Relaxed structures from a DFT study of an O vacancy near the interface of monoclinic ZrO2(001) on amorphous SiO2

They can include metastable forms and reference structures, such as a clean host or a free molecule. Learned potentials proposed many of the starting structures, and made any amorphous part.

A periodic cell (O177Si39Zr50, charge +1, net moment 1 μB), relaxed in r2SCAN:
266
Lattice="11.5549 0 0 0.1303 11.6515 0 0 0 26.6745" pbc="T T T"
O 10.64 1.868 0.101
O 0.561 4.147 0.102
O 2.933 8.741 0.103
O 8.014 8.877 0.071
O 3.522 11.444 0.081
O 1.282 6.83 0.229
O 6.244 4.257 0.33
O 2.822 2.319 0.503
O 9.752 5.364 0.529
O 0.614 9.396 0.49
O 7.531 0.238 0.629
Zr 5.758 11.496 0.633
Zr 10.105 9.082 0.966
Zr 3.332 6.81 1.14
Zr 0.826 2.253 1.262
Zr 7.872 4.507 1.252
Zr 9.227 0.777 1.397
Zr 4.809 3.211 1.399
Zr 0.106 5.615 1.618
Zr 2.445 10.205 1.555
Zr 6.896 8.061 1.686
O 1.227 0.325 1.797
O 8.4 2.683 1.81
O 3.748 4.953 1.827
O 5.878 9.743 1.834
O 10.758 7.429 2.039
O 5.513 1.448 2.364
O 10.21 10.751 2.414
O 7.787 6.209 2.457
O 0.912 3.819 2.587
O 3.281 8.439 2.595
O 8.654 8.703 2.7
O 10.916 1.741 2.763
O 6.371 4.005 2.848
O 1.775 6.313 2.784
O 3.916 11.03 2.802
O 3.539 2.849 3.219
O 10.386 5.146 3.227
O 8.2 0.537 3.281
O 1.249 9.815 3.277
O 5.824 7.568 3.365
Zr 7.217 2.284 3.725
Zr 9.572 7.021 3.749
Zr 0.352 11.648 3.702
Zr 2.657 4.62 3.766
Zr 4.869 9.415 3.776
Zr 4.009 1.056 4.046
Zr 8.743 10.38 4.114
Zr 10.947 3.363 4.197
Zr 6.365 5.698 4.183
Zr 1.773 8.013 4.172
O 1.961 0.763 4.447
O 8.937 3.029 4.543
O 4.371 5.36 4.541
O 6.714 10.042 4.466
O 11.326 7.563 4.61
O 5.902 1.316 5.052
O 1.311 3.654 5.144
O 8.268 5.97 5.124
O 10.624 10.635 5.073
O 3.664 8.315 5.181
O 11.253 1.472 5.379
O 6.67 3.802 5.427
O 2.095 6.114 5.438
O 9.039 8.44 5.39
O 4.43 10.8 5.381
O 3.617 2.089 5.915
O 1.362 9.062 5.937
O 8.336 11.406 5.925
O 10.571 4.437 5.978
O 5.992 6.694 6.027
Zr 6.333 11.031 6.346
Zr 1.609 1.733 6.352
Zr 8.545 4.072 6.408
Zr 3.959 6.39 6.436
Zr 10.934 8.671 6.407
Zr 9.972 0.406 6.752
Zr 5.355 2.762 6.758
Zr 0.774 5.094 6.838
Zr 7.75 7.394 6.824
Zr 3.134 9.722 6.794
O 2.185 11.535 7.098
O 9.064 2.253 7.192
O 4.441 4.58 7.213
O 6.796 9.198 7.152
O 11.431 6.911 7.297
O 6.237 1.045 7.69
O 10.952 10.352 7.684
O 1.649 3.374 7.76
O 8.624 5.696 7.803
O 4.023 8.014 7.809
O 0.103 1.272 8.004
O 4.826 10.58 7.983
O 7.079 3.628 8.051
O 2.468 5.941 8.091
O 9.428 8.238 8.078
O 8.853 0.058 8.542
O 1.994 9.352 8.539
O 4.278 2.432 8.572
O 11.211 4.727 8.664
O 6.683 7.066 8.71
Zr 7.972 1.876 8.978
Zr 5.707 8.87 9.016
Zr 1.095 11.19 8.957
Zr 3.345 4.234 9.054
Zr 10.306 6.561 9.149
Zr 4.722 0.594 9.341
Zr 0.147 2.909 9.436
Zr 9.44 9.902 9.41
Zr 7.143 5.24 9.496
Zr 2.504 7.608 9.517
O 2.72 0.218 9.742
O 7.448 9.572 9.8
O 5.135 4.898 9.947
O 9.708 2.411 9.959
O 0.529 7.134 9.998
O 6.618 0.843 10.308
O 11.324 10.205 10.259
O 2.017 3.196 10.367
O 9.012 5.416 10.458
O 4.439 7.796 10.452
O 0.46 0.985 10.619
O 7.394 3.307 10.604
O 5.181 10.305 10.583
O 2.857 5.636 10.704
O 9.762 7.974 10.796
O 4.333 1.639 11.125
O 2.111 8.932 11.158
O 9.017 11.062 11.181
O 11.321 3.903 11.32
Zr 2.313 1.211 11.622
O 6.745 6.175 11.596
Zr 9.272 3.646 11.682
Zr 4.737 5.954 11.728
Zr 7.106 10.544 11.69
Zr 0.102 8.328 11.791
Zr 6.158 2.215 11.862
Zr 10.805 11.644 11.912
Zr 3.865 9.542 11.974
Zr 1.551 4.632 12.108
O 3.048 11.236 12.429
Zr 8.466 7.093 12.48
O 7.586 8.838 12.462
O 5.016 3.868 12.583
O 1.47 6.946 12.639
O 11.034 9.92 12.767
O 9.682 1.671 12.913
O 2.548 2.912 12.936
O 7.248 0.689 12.96
O 7.646 3.1 13.134
O 4.011 7.778 13.084
O 0.685 0.636 13.226
O 9.421 4.978 13.175
O 5.496 10.61 13.162
O 10.56 7.122 13.262
O 3.29 5.453 13.361
Si 4.009 3.1 13.632
O 4.766 1.588 13.686
Si 8.277 1.728 13.741
O 0.46 4.833 13.719
Si 2.718 6.947 13.668
Si 10.659 5.634 14.017
Si 5.039 0.043 14.322
O 1.575 9.888 14.323
O 8.151 7.004 14.465
Si 0.829 11.366 14.547
O 3.915 3.559 15.131
O 2.282 7.471 15.141
O 3.937 11.09 15.134
O 10.871 11.111 15.125
O 8.202 1.696 15.363
O 6.133 0.26 15.476
O 10.484 5.435 15.612
Si 1.597 8.869 15.607
O 9.039 9.201 15.635
O 1.528 0.384 15.786
Si 8.317 7.75 15.876
O 11.604 8.734 16.04
Si 10.429 9.87 16.089
Si 6.889 1.399 16.324
Si 2.921 11.188 16.372
O 5.993 2.75 16.533
O 6.859 7.936 16.523
Si 4.603 3.606 16.58
O 2.451 9.666 16.745
O 4.778 5.178 16.895
Si 10.359 5.918 17.148
O 9.145 6.982 17.068
O 3.445 0.307 17.618
O 3.499 2.972 17.566
O 0.185 6.619 17.617
O 10.311 10.443 17.578
O 4.631 7.764 17.712
O 7.22 0.781 17.779
Si 6.132 8.395 17.874
Si 4.23 6.214 18.022
O 6.351 9.987 17.969
O 2.648 6.084 18.229
O 10.121 4.743 18.28
Si 3.08 1.676 18.419
O 1.505 1.653 18.743
Si 1.212 6.453 18.848
Si 7.074 11.178 18.797
Si 10.128 10.712 19.147
O 6.69 7.782 19.283
O 4.999 5.753 19.367
O 8.525 10.795 19.438
O 10.785 0.416 19.53
O 3.994 1.736 19.733
Si 10.818 4.429 19.742
O 1.312 7.824 19.681
O 0.646 5.277 19.807
Si 0.383 1.482 19.903
O 11.167 2.886 20.026
O 10.831 9.515 19.994
O 6.003 11.503 19.965
Si 6.188 6.511 20.144
O 7.432 5.521 20.372
Si 0.727 9.036 20.546
O 1.828 10.239 20.504
Si 4.839 0.814 20.742
O 9.857 4.862 20.974
O 1.181 1.017 21.264
O 3.692 0.016 21.608
O 5.823 1.785 21.569
Si 8.39 5.049 21.582
O 5.545 6.897 21.596
Si 2.218 11.354 21.632
O 5.237 4.275 22.091
O 0.564 8.595 22.106
O 7.772 3.645 22.18
Si 6.268 3.065 22.42
Si 5.115 5.782 22.686
O 8.405 6.231 22.722
O 1.757 10.716 23.079
O 3.662 5.963 23.32
Si 0.793 9.439 23.461
O 6.133 5.88 23.945
O 6.113 2.534 23.956
Si 7.522 6.668 24.018
O 10.928 9.924 24.05
O 7.249 8.242 24.259
O 10.261 0.736 24.403
O 11.502 3.014 24.491
O 8.416 10.507 24.545
O 1.823 4.863 24.592
O 1.394 8.487 24.635
O 3.593 1.483 24.653
Si 3.364 5.282 24.766
O 10.844 5.511 24.824
Si 9.94 10.888 24.86
Si 4.875 2.474 24.966
O 4.222 3.938 25.078
Si 0.419 4.415 25.159
Si 11.259 1.635 25.261
O 8.276 6.106 25.346
Si 7.397 9.488 25.301
O 1.179 1.032 25.719
O 6.059 10.276 25.725
Si 9.815 6.256 25.817
Si 2.804 1.113 26.024
O 3.715 6.27 25.964
O 10.291 7.76 26.066
Si 1.44 8.326 26.232
O 5.324 1.864 26.422
O 10.072 10.866 26.486

A periodic cell (O177Si39Zr50), relaxed in r2SCAN:
266
Lattice="11.5549 0 0 0.1303 11.6515 0 0 0 26.6745" pbc="T T T"
O 10.613 1.849 0.099
O 0.546 4.094 0.077
O 1.087 6.749 0.107
O 2.908 8.641 0.136
O 7.974 8.881 0.103
O 3.489 11.399 0.068
O 6.229 4.227 0.316
O 2.813 2.286 0.51
O 9.75 5.357 0.541
O 0.613 9.353 0.504
O 7.515 0.245 0.625
Zr 5.745 11.491 0.656
Zr 10.08 9.062 0.986
Zr 3.765 6.885 1.061
Zr 7.86 4.516 1.241
Zr 0.811 2.246 1.253
Zr 9.213 0.777 1.398
Zr 4.793 3.223 1.406
Zr 0.174 5.634 1.585
Zr 6.804 8.017 1.645
Zr 2.425 10.165 1.558
O 1.212 0.305 1.792
O 8.393 2.692 1.814
O 3.745 4.986 1.815
O 5.891 9.767 1.865
O 10.758 7.421 2.027
O 5.509 1.455 2.368
O 7.776 6.217 2.446
O 10.215 10.774 2.416
O 0.936 3.803 2.57
O 3.314 8.439 2.611
O 8.702 8.715 2.734
O 10.911 1.751 2.762
O 6.368 4.014 2.847
O 3.905 11.045 2.792
O 1.711 6.312 2.858
O 3.554 2.874 3.227
O 10.394 5.147 3.229
O 8.193 0.541 3.285
O 1.252 9.81 3.287
O 5.895 7.623 3.458
Zr 0.217 -0.001 3.69
Zr 7.218 2.293 3.72
Zr 2.649 4.657 3.748
Zr 9.578 7.028 3.728
Zr 4.873 9.434 3.783
Zr 4.005 1.068 4.035
Zr 8.747 10.37 4.102
Zr 10.946 3.392 4.172
Zr 6.368 5.717 4.175
Zr 1.782 7.999 4.16
O 1.958 0.78 4.439
O 8.936 3.036 4.546
O 4.37 5.399 4.537
O 6.715 10.084 4.481
O 11.321 7.586 4.615
O 5.898 1.326 5.055
O 1.306 3.671 5.139
O 8.27 5.974 5.125
O 10.626 10.636 5.074
O 3.671 8.321 5.197
O 11.251 1.474 5.379
O 6.667 3.807 5.428
O 9.034 8.446 5.413
O 4.423 10.814 5.386
O 2.101 6.122 5.466
O 3.614 2.094 5.92
O 1.366 9.061 5.949
O 8.342 11.413 5.941
O 10.572 4.442 5.984
O 6.001 6.676 6.061
Zr 1.603 1.745 6.336
Zr 6.339 11.044 6.339
Zr 8.546 4.083 6.397
Zr 3.967 6.402 6.438
Zr 10.937 8.679 6.399
Zr 9.973 0.415 6.739
Zr 5.353 2.769 6.748
Zr 0.773 5.101 6.828
Zr 7.756 7.402 6.817
Zr 3.13 9.729 6.786
O 2.176 11.544 7.097
O 9.063 2.263 7.197
O 4.431 4.58 7.214
O 6.79 9.203 7.157
O 11.427 6.915 7.303
O 6.242 1.061 7.695
O 10.953 10.366 7.688
O 1.65 3.386 7.761
O 8.628 5.706 7.81
O 4.024 8.026 7.82
O 0.104 1.287 8.008
O 4.828 10.594 7.987
O 7.079 3.644 8.052
O 2.471 5.953 8.106
O 9.432 8.248 8.093
O 1.997 9.363 8.549
O 8.858 0.072 8.554
O 4.279 2.439 8.578
O 11.211 4.735 8.673
O 6.69 7.079 8.73
Zr 1.093 11.2 8.948
Zr 7.973 1.887 8.97
Zr 3.344 4.24 9.049
Zr 5.709 8.879 9.011
Zr 10.308 6.569 9.145
Zr 4.726 0.602 9.335
Zr 0.148 2.917 9.429
Zr 9.443 9.917 9.403
Zr 7.145 5.249 9.488
Zr 2.505 7.617 9.512
O 2.721 0.226 9.744
O 7.451 9.585 9.805
O 5.136 4.91 9.95
O 9.709 2.423 9.965
O 0.529 7.146 10.002
O 6.62 0.848 10.312
O 11.323 10.21 10.263
O 2.015 3.2 10.37
O 9.008 5.425 10.468
O 4.437 7.801 10.46
O 0.46 0.991 10.622
O 7.392 3.314 10.605
O 5.181 10.31 10.587
O 2.855 5.637 10.712
O 9.763 7.974 10.813
O 4.335 1.645 11.13
O 2.108 8.94 11.168
O 9.018 11.067 11.191
O 11.322 3.913 11.328
Zr 2.317 1.214 11.615
O 6.744 6.183 11.612
Zr 9.272 3.657 11.678
Zr 4.739 5.964 11.724
Zr 7.108 10.546 11.688
Zr 0.103 8.334 11.792
Zr 6.16 2.221 11.857
Zr 10.807 11.648 11.91
Zr 3.863 9.547 11.972
Zr 1.552 4.636 12.106
O 3.05 11.244 12.437
Zr 8.472 7.097 12.474
O 7.59 8.841 12.47
O 5.018 3.872 12.589
O 1.472 6.952 12.644
O 11.042 9.927 12.775
O 9.683 1.671 12.921
O 2.548 2.915 12.936
O 7.244 0.693 12.965
O 7.647 3.105 13.134
O 4.01 7.792 13.096
O 0.682 0.642 13.236
O 9.426 4.98 13.183
O 5.496 10.61 13.168
O 10.565 7.126 13.276
O 3.295 5.46 13.367
Si 4.008 3.101 13.629
O 4.766 1.59 13.69
Si 8.276 1.732 13.74
O 0.468 4.839 13.729
Si 2.719 6.953 13.67
Si 10.664 5.636 14.023
Si 5.037 0.046 14.319
O 1.574 9.891 14.333
O 8.162 7.008 14.472
Si 0.824 11.368 14.55
O 3.905 3.55 15.133
O 2.281 7.472 15.147
O 3.935 11.099 15.139
O 10.871 11.111 15.14
O 8.197 1.701 15.365
O 6.129 0.259 15.48
O 10.487 5.428 15.621
Si 1.599 8.87 15.613
O 9.039 9.205 15.661
O 1.523 0.385 15.794
Si 8.325 7.746 15.883
O 11.608 8.736 16.056
Si 10.433 9.872 16.105
Si 6.885 1.399 16.323
Si 2.919 11.192 16.375
O 5.987 2.75 16.538
O 6.866 7.92 16.536
Si 4.595 3.604 16.578
O 2.456 9.668 16.75
O 4.764 5.179 16.888
O 9.157 6.982 17.077
Si 10.367 5.914 17.155
O 3.441 0.309 17.624
O 3.498 2.974 17.576
O 0.198 6.608 17.621
O 10.322 10.446 17.596
O 4.638 7.76 17.726
O 7.217 0.78 17.779
Si 6.142 8.385 17.885
Si 4.236 6.209 18.029
O 6.366 9.977 17.974
O 10.124 4.749 18.299
O 2.656 6.084 18.26
Si 3.081 1.677 18.428
O 1.506 1.658 18.757
Si 7.075 11.178 18.799
Si 1.214 6.458 18.863
Si 10.132 10.719 19.163
O 6.698 7.772 19.295
O 5.025 5.731 19.356
O 8.527 10.805 19.446
O 10.786 0.426 19.544
O 3.998 1.736 19.739
O 1.306 7.837 19.682
Si 10.816 4.438 19.765
O 0.642 5.291 19.829
Si 0.387 1.488 19.92
O 11.174 2.895 20.042
O 10.829 9.525 20.018
O 5.996 11.495 19.961
Si 6.196 6.497 20.153
O 7.441 5.513 20.392
O 1.826 10.247 20.513
Si 0.728 9.041 20.565
Si 4.841 0.808 20.749
O 9.855 4.862 21
O 1.186 1.022 21.277
O 3.693 0.014 21.614
O 5.836 1.768 21.573
Si 8.387 5.041 21.615
O 5.53 6.882 21.592
Si 2.217 11.354 21.649
O 5.247 4.26 22.072
O 0.579 8.591 22.12
O 7.774 3.629 22.197
Si 6.267 3.05 22.432
Si 5.097 5.761 22.677
O 8.381 6.215 22.757
O 1.757 10.715 23.089
O 3.623 5.914 23.265
Si 0.797 9.432 23.486
O 6.096 5.866 23.947
O 6.086 2.525 23.963
O 10.921 9.913 24.044
Si 7.49 6.645 24.058
O 7.218 8.219 24.291
O 10.236 0.71 24.405
O 11.442 3 24.475
O 1.768 4.826 24.533
O 8.404 10.472 24.554
O 3.573 1.454 24.654
Si 3.302 5.252 24.719
O 1.405 8.495 24.656
O 10.792 5.496 24.818
Si 9.927 10.86 24.872
Si 4.843 2.459 24.973
O 4.174 3.919 25.052
Si 0.372 4.4 25.149
Si 11.228 1.623 25.258
Si 7.374 9.475 25.329
O 8.235 6.064 25.38
O 1.157 1.032 25.709
O 6.038 10.279 25.732
Si 9.789 6.251 25.836
O 3.656 6.273 25.884
Si 2.783 1.083 26.029
O 10.191 7.781 26.043
Si 1.41 8.242 26.254
O 5.292 1.856 26.427
O 10.065 10.847 26.493

A periodic cell (O177Si39Zr50, charge +2), relaxed in r2SCAN:
266
Lattice="11.5549 0 0 0.1303 11.6515 0 0 0 26.6745" pbc="T T T"
O 8.026 8.857 0.033
O 10.664 1.87 0.099
O 0.558 4.155 0.134
O 2.937 8.73 0.103
O 3.544 11.454 0.086
O 1.274 6.84 0.234
O 6.249 4.351 0.367
O 2.833 2.327 0.515
O 9.743 5.373 0.502
O 0.632 9.41 0.466
O 7.546 0.217 0.638
Zr 5.773 11.499 0.639
Zr 10.168 9.102 0.94
Zr 3.16 6.803 1.196
Zr 0.836 2.247 1.273
Zr 7.901 4.491 1.261
Zr 9.244 0.769 1.396
Zr 4.81 3.228 1.41
Zr 11.596 5.584 1.639
Zr 2.458 10.217 1.551
Zr 7.06 8.099 1.712
O 1.241 0.317 1.8
O 8.399 2.661 1.803
O 5.908 9.706 1.805
O 3.734 4.974 1.855
O 10.724 7.428 2.048
O 5.508 1.447 2.367
O 7.809 6.221 2.429
O 10.218 10.73 2.412
O 0.887 3.807 2.608
O 3.259 8.413 2.576
O 8.636 8.723 2.72
O 10.918 1.716 2.763
O 1.718 6.295 2.785
O 3.946 10.993 2.794
O 6.382 3.997 2.852
O 3.533 2.84 3.211
O 10.341 5.118 3.219
O 5.719 7.464 3.157
O 8.201 0.526 3.278
O 1.252 9.804 3.264
Zr 7.214 2.271 3.735
Zr 0.361 11.637 3.712
Zr 2.646 4.6 3.783
Zr 9.582 6.998 3.786
Zr 4.88 9.374 3.752
Zr 4.014 1.042 4.048
Zr 8.746 10.402 4.146
Zr 10.945 3.331 4.221
Zr 6.342 5.689 4.171
Zr 1.762 8.011 4.191
O 1.969 0.745 4.444
O 8.936 3.005 4.546
O 6.718 9.965 4.459
O 4.366 5.317 4.557
O 11.327 7.533 4.623
O 5.904 1.296 5.047
O 8.248 5.962 5.106
O 10.625 10.635 5.081
O 1.311 3.64 5.155
O 3.662 8.304 5.158
O 11.261 1.466 5.381
O 6.668 3.793 5.425
O 2.096 6.107 5.433
O 9.049 8.427 5.392
O 4.44 10.778 5.363
O 3.622 2.083 5.903
O 1.356 9.061 5.929
O 8.324 11.406 5.921
O 10.565 4.443 5.964
O 5.976 6.747 5.957
Zr 1.616 1.722 6.365
Zr 8.54 4.059 6.415
Zr 3.954 6.379 6.44
Zr 10.929 8.661 6.43
Zr 6.317 11.017 6.353
Zr 9.974 0.402 6.773
Zr 5.355 2.755 6.767
Zr 7.739 7.389 6.827
Zr 3.136 9.714 6.794
Zr 0.77 5.083 6.852
O 2.193 11.526 7.097
O 9.07 2.248 7.195
O 4.463 4.585 7.222
O 6.805 9.199 7.158
O 11.437 6.907 7.303
O 6.229 1.03 7.686
O 10.949 10.34 7.689
O 1.648 3.36 7.761
O 8.613 5.69 7.787
O 4.019 8.005 7.795
O 0.102 1.255 8.003
O 4.82 10.568 7.976
O 7.078 3.612 8.05
O 2.465 5.927 8.087
O 9.422 8.226 8.075
O 8.846 0.047 8.538
O 1.99 9.341 8.528
O 4.271 2.425 8.564
O 11.205 4.715 8.654
O 6.66 7.049 8.68
Zr 7.971 1.867 8.99
Zr 5.702 8.863 9.022
Zr 1.097 11.178 8.967
Zr 3.346 4.229 9.064
Zr 10.301 6.553 9.158
Zr 4.715 0.589 9.349
Zr 0.144 2.899 9.446
Zr 9.434 9.889 9.424
Zr 7.136 5.232 9.502
Zr 2.498 7.601 9.525
O 2.716 0.213 9.741
O 7.442 9.554 9.806
O 9.705 2.398 9.959
O 5.133 4.885 9.952
O 0.525 7.119 10.001
O 6.613 0.841 10.307
O 11.321 10.2 10.26
O 2.016 3.194 10.368
O 9.01 5.403 10.44
O 4.438 7.793 10.444
O 0.458 0.981 10.62
O 7.392 3.302 10.605
O 5.176 10.304 10.581
O 2.858 5.636 10.704
O 9.758 7.972 10.788
O 4.328 1.639 11.12
O 2.108 8.926 11.151
O 9.012 11.059 11.177
O 11.317 3.897 11.315
Zr 2.308 1.211 11.632
O 6.744 6.174 11.58
Zr 9.268 3.639 11.688
Zr 4.734 5.948 11.736
Zr 7.1 10.544 11.697
Zr 0.096 8.324 11.796
Zr 6.153 2.213 11.868
Zr 10.801 11.643 11.918
Zr 3.864 9.54 11.977
Zr 1.547 4.632 12.115
O 3.042 11.231 12.423
Zr 8.453 7.095 12.497
O 7.579 8.841 12.467
O 5.013 3.87 12.582
O 1.466 6.944 12.641
O 11.025 9.915 12.763
O 9.678 1.673 12.91
O 2.547 2.914 12.94
O 7.247 0.688 12.958
O 7.643 3.099 13.134
O 4.011 7.769 13.075
O 0.685 0.635 13.224
O 9.412 4.983 13.165
O 5.488 10.616 13.161
O 10.549 7.124 13.26
O 3.283 5.45 13.361
Si 4.008 3.105 13.639
O 4.763 1.591 13.683
Si 8.275 1.727 13.746
O 0.446 4.83 13.713
Si 2.715 6.946 13.67
Si 10.649 5.636 14.016
Si 5.036 0.047 14.328
O 1.574 9.891 14.319
O 8.129 7.002 14.467
Si 0.828 11.368 14.55
O 3.927 3.575 15.132
O 2.283 7.475 15.139
O 3.931 11.098 15.135
O 10.867 11.111 15.113
O 8.204 1.696 15.364
O 6.135 0.264 15.475
O 10.473 5.442 15.606
Si 1.595 8.873 15.606
O 9.038 9.194 15.617
O 1.524 0.387 15.788
Si 8.301 7.755 15.878
O 11.602 8.736 16.031
Si 10.423 9.869 16.078
Si 6.891 1.402 16.328
Si 2.918 11.193 16.377
O 5.996 2.753 16.533
O 6.846 7.962 16.521
Si 4.609 3.612 16.586
O 2.447 9.67 16.744
O 4.79 5.181 16.912
Si 10.341 5.92 17.144
O 9.12 6.976 17.066
O 3.442 0.31 17.623
O 3.499 2.974 17.56
O 0.157 6.633 17.619
O 10.296 10.444 17.564
O 4.615 7.772 17.702
O 7.222 0.784 17.781
Si 6.111 8.411 17.873
Si 4.212 6.224 18.018
O 6.327 10.002 17.979
O 2.627 6.086 18.191
O 10.111 4.732 18.262
Si 3.077 1.683 18.418
O 1.502 1.662 18.739
Si 1.199 6.45 18.834
Si 7.07 11.185 18.802
Si 10.122 10.709 19.135
O 6.666 7.795 19.283
O 4.951 5.782 19.388
O 8.521 10.789 19.435
O 10.784 0.41 19.518
O 3.991 1.747 19.732
Si 10.811 4.421 19.722
O 1.316 7.813 19.681
O 0.641 5.266 19.788
Si 0.375 1.48 19.893
O 11.153 2.88 20.022
O 10.83 9.509 19.975
O 6.014 11.527 19.979
Si 6.159 6.527 20.144
O 7.399 5.526 20.355
Si 0.724 9.033 20.528
O 1.827 10.235 20.496
Si 4.834 0.827 20.745
O 9.842 4.867 20.945
O 1.173 1.015 21.255
Si 8.378 5.062 21.549
O 3.688 0.021 21.603
O 5.796 1.804 21.594
O 5.541 6.913 21.611
Si 2.215 11.356 21.616
O 5.209 4.294 22.127
O 0.552 8.598 22.094
O 7.756 3.672 22.171
Si 6.257 3.087 22.425
Si 5.122 5.806 22.708
O 8.417 6.259 22.678
O 1.758 10.72 23.07
O 3.699 6.015 23.407
Si 0.795 9.445 23.439
O 6.167 5.896 23.948
O 6.134 2.568 23.972
Si 7.548 6.699 23.973
O 10.938 9.927 24.056
O 7.258 8.273 24.221
O 10.293 0.756 24.397
O 11.581 3.027 24.505
O 8.427 10.542 24.538
O 1.404 8.485 24.613
O 3.626 1.516 24.675
O 1.886 4.923 24.709
O 10.884 5.514 24.824
Si 9.956 10.911 24.844
Si 3.435 5.329 24.853
Si 4.909 2.502 24.991
O 4.265 3.967 25.159
Si 0.465 4.431 25.186
Si 11.296 1.646 25.258
O 8.311 6.159 25.305
Si 7.405 9.511 25.266
O 1.203 1.022 25.728
O 6.07 10.284 25.723
Si 9.84 6.27 25.789
Si 2.825 1.126 26.029
O 3.809 6.308 26.07
O 10.339 7.765 26.063
Si 1.449 8.337 26.202
O 5.365 1.894 26.449
O 10.082 10.877 26.475
